First-principles data

formula & space group & theory & resistivity times mean free path, ρλ (in the basal plane) [10⁻¹⁶ Ω m²] & resistivity times mean free path, ρλ (along c) [10⁻¹⁶ Ω m²] \\
\hline
WCu2 & P6/mmm & DFT-r2SCAN & 14.05 & 6.954 \\